Calculated properties

formula	symmetry	case	functional	result
CrOF	Pmmn	temperature: 300	Boltzmann equation in the hybrid HSE06+D3	average phonon linewidth-to-frequency ratio at 300 K from the Boltzmann transport equation with HSE06 0.56 %; relative coherence contribution to the lattice thermal conductivity at 300 K (BTE, HSE06) 0.22 %
Cd4Al6O12Te	I-43m	temperature: 300	Boltzmann equation in the hybrid HSE06	average phonon linewidth-to-frequency ratio at 300 K from the Boltzmann transport equation with HSE06 1.21 %
monoclinic CrLaSbO6	Cc	temperature: 300	Boltzmann equation in the hybrid HSE06	average phonon linewidth-to-frequency ratio at 300 K from the Boltzmann transport equation with HSE06 1.96 %; relative coherence contribution to the lattice thermal conductivity at 300 K (BTE, HSE06) 8.84 %
AlCrO3	R-3	temperature: 300	Boltzmann equation in the hybrid HSE06	average phonon linewidth-to-frequency ratio at 300 K from the Boltzmann transport equation with HSE06 0.65 %; relative coherence contribution to the lattice thermal conductivity at 300 K (BTE, HSE06) 0.96 %
orthorhombic MnGdO3	Pnma	temperature: 300	Boltzmann equation in the hybrid HSE06	average phonon linewidth-to-frequency ratio at 300 K from the Boltzmann transport equation with HSE06 2.01 %; relative coherence contribution to the lattice thermal conductivity at 300 K (BTE, HSE06) 7.44 %
orthorhombic SnAg2BaS4	I222	-	Boltzmann equation in the hybrid HSE06	average phonon linewidth-to-frequency ratio at 300 K from the Boltzmann transport equation with HSE06 10.22 %
monoclinic VHfO4	P2/c	temperature: 300	Boltzmann equation in the hybrid HSE06	average phonon linewidth-to-frequency ratio at 300 K from the Boltzmann transport equation with HSE06 1.94 %; relative coherence contribution to the lattice thermal conductivity at 300 K (BTE, HSE06) 5.29 %
monoclinic Gd2SiO5	C2/c	temperature: 300	Boltzmann equation in the hybrid HSE06	average phonon linewidth-to-frequency ratio at 300 K from the Boltzmann transport equation with HSE06 2.03 %; relative coherence contribution to the lattice thermal conductivity at 300 K (BTE, HSE06) 12.54 %